First-principles data

crystal & system & functional & remark & result \\
\hline
low-cristobalite SiO2(101) carrying 4.9 single (Q³) SiOH groups per 100 Å² & reaction O-Hf(OiPr)3* → O-HfH(OiPr)2* + Me2C=O (β-hydride elimination; following O-H* + Hf(OiPr)4 → O-Hf(OiPr)3* + iPrOH; the grafted Hf is bonded to one O and one OH of the surface), 1.63 nm² cell & HSE06-D3(BJ)//r2SCAN+rVV10 & - & position of the reacted slab's lowest empty electronic state relative to E_vac after release of any product gas -1.16 eV \\
(110)-oriented germanium in which every top surface atom carries one H atom & etch step (*Ge)(*GeH)2Ge• + CCl4(g) → (*Ge)(*GeH)2GeCl + CCl3(g) (the dangling bond taking Cl from CCl4), 1.36 nm² cell & HSE06-D3(BJ)//r2SCAN+rVV10 & its k-points omit Γ, so the gap may be too wide & bottom of the slab's unoccupied states relative to vacuum at the end of the step, with any evolved gas removed -2.91 eV \\
Si(100)-(2×1) fully terminated by H–Si–Si–NH2 dimers, all oriented the same way along the row & reaction N-H* + ZrCp(NMe2)3 → N-Zr(C5H5)(NMe2)2* + HNMe2 (first ligand exchange), 1.18 nm² cell & r2SCAN+rVV10 & its k-points omit Γ, so the gap may be too wide & position of the reacted slab's lowest empty electronic state relative to E_vac after release of any product gas -2.59 eV \\